Simulation summary

sudburyite (palladium antimonide) by AM05 => density of states within about 0.2 eV of the Fermi level 0.471 states/eV per atom, mean Fermi velocity 7.695 10⁵ m/s
TaCuTe5 in Cmcm by r2SCAN+rVV10 => bulk modulus 30 GPa
NbAs in I41md, -1.5% uniaxial strain along [110] by HSEsol => energy relative to the unstrained cell 4.654 meV/atom, uniaxial stress, positive in tension -5.949 GPa
Nb2VC in P63/mmc by DFT (PBEsol) => density of states within about 0.2 eV of the Fermi level 0.903 states/eV per atom, spin polarisation near the Fermi level 2.14 %, largest spin moment on one atom 1.171 μB
ZrWS3Se in Pm, +4.5% uniaxial strain along [001] by r2SCAN+rVV10 => lattice constant a 5.922 Å, lattice constant b 3.418 Å, lattice constant c 6.272 Å, density 5.890 g/cm³, mean distance to the nearest neighbour 2.484 Å, shortest distance from W to its first shell of neighbours 2.439 Å
Cd₆SSeTe₄ in Cm by MACE-MPA-0 (machine-learned potential) => volume 35.0 Å³ per atom
Ba₂FePtN in P4/mmm, at p = 4 GPa by MACE-MPA-0 (machine-learned potential) => volume 22.1 Å³ per atom
B₆P₃BiSb₂ in P3m1 by MACE-MPA-0 (machine-learned potential) (remark: without LO-TO splitting) => highest zone-center phonon frequency 577 cm⁻¹
C₆H₆O₇ in P2₁2₁2₁, at p = 1 GPa by r2SCAN+D3(BJ) (remark: doubtful) => mean electron effective mass 5.15 electron masses
Cd₃SiS₂F₆ in P-3m1 by r2SCAN+D3(BJ) => theoretical band gap 3.10 eV
Ti₂CoPd₃Ge₃ in Amm2 by PBEsol+DMFT => largest lasting moment of a d shell in the paramagnet 0.632 μB, largest instantaneous moment of a d shell 1.647 μB, mass enhancement of the quasiparticles 1.487
L12 TiCo₃, under biaxial strain of +3% in the (110) plane, other dimensions fixed by WC => net magnetic moment 0.69 μB per atom